ωB97M-V/SMD//B3LYP-D4 gives the aqueous cleavage of the Si-O bond of Si(OH)2F-OSiH3 (a cluster model of SiO2) by H3PO4 (3 further explicit waters, etchant at 1 mol/L, associative path) (remark: this method missed its lab check) an electronic energy of the intermediate adduct with respect to the isolated reactants of -44.3 kJ/mol.
transition-state theory on r2SCAN+rVV10 with PBEsol's prefactor predicts that F/Hf(0001) (single adatom) (remark: this method missed its lab check on barriers; the program warned about an electronic state; the slab's magnetism may be an artefact) has an adatom hop rate per path along the easy diffusion direction at 25 °C of 38000 s⁻¹, an adatom hop rate per path along the easy diffusion direction at 100 °C of 1.6e+06 s⁻¹, an adatom hop rate per path along the easy diffusion direction at 250 °C of 1.1e+08 s⁻¹ and an adatom hop rate per path along the easy diffusion direction at 400 °C of 1.2e+09 s⁻¹.